* Ca3N6YZr2, (010) slab, t_film ≈ 10 Å, surface ∥ parent {11-20}_hex, Sr replacing the outermost Ca: DFT-HSE06 density of electronic states g(E) within roughly 0.2 eV on either side of the Fermi level 0.396 states/eV per atom